First-principles data

Q: What does r2SCAN meta-GGA give for Sc2In3AlN6 in Pm?
A: The lattice constant a is 5.520 Å, the cell parameter along the b axis is 3.208 Å and the c-axis lattice parameter is 7.846 Å.

Task: estimate the DFT (PBEsol) result for PbAu₂ in No. 141 (biaxially strained by -0.8% in the (001) plane).
Answer: lattice constant a 5.574 Å and c-axis lattice parameter 8.039 Å